{"formula": "PtCo8RhNi", "sg": "#8", "xc": "HISS", "remark": "doubtful: it includes the strain energy of another functional's geometry", "energy of mixing from Rh2Co8Pt and Ni2Co8Pt in the C2/m structure [meV/atom]": 1.029}